Computed values

CHNH adsorbed on Al-terminated D023-ZrAl3(110) by rev-vdW-DF2 => internal N-H bond length of the adsorbate 1.03 Å